Compound	Symmetry	System	Theory	Remark	Result
zirconium platinum nickel silicide (ZrPtNiSi2)	#119	-	PBE	-	bulk modulus 174 GPa
CaCu5-type LaNi5	#191	-	PBEsol	-	net magnetic moment 0.18 μB/atom
rubidium gold oxide (RbAuO2)	#63	+2.4% equibiaxial strain in (001), other strain components zero	PBEsol	-	mean distance to the nearest neighbour 2.222 Å; shortest distance from Rb to its first shell of neighbours 2.856 Å; longest distance from Rb to its first shell of neighbours 3.050 Å
AlC4SiTi6	#187	-	LDA	-	density of states within about 0.4 eV of the Fermi level 0.312 states/eV per atom
CuSbTe2	#160	external pressure of 4 GPa	PET-MAD-S 1.6 (machine-learned potential)	-	volume 24.4 Å³/atom
Al3NPSb	#8	+1.5% axial strain in the [100] direction	PBEsol+D3	-	computed band gap 0.00 eV
rutile (O2Ti)	-	-	GFN1-xTB (tight binding)	-	energy relative to the C2/m structure 6.22 meV/atom
As4BIn4P	#107	-	rSCAN	doubtful: it includes the strain energy of another functional's geometry	formation energy 0.16 eV/atom
molybdenum rhenium telluride (MoReTe4)	#187	-	rev-vdW-DF2	-	volume 25.8 Å³/atom
ordered In0.75Ga0.25Se0.75S0.25	-	2D sheet, in-plane ε_xx = ε_yy = +0.75%	LDA	-	electron affinity 4.95 eV
Ti3PdSi4	Pmmm	at 16 GPa	PBEsol	-	density of states within about 0.2 eV of the Fermi level 0.597 states/eV per atom
Ba2NiVO6	P4/mmm	-	CHGNet 0.3.0 (machine-learned potential)	-	elastic constant C44 57.02 GPa; Poisson's ratio (Hill average) 0.314; longitudinal speed of sound in a polycrystal 5.522 km/s; transverse speed of sound in a polycrystal 2.874 km/s; elastic Debye temperature 406.9 K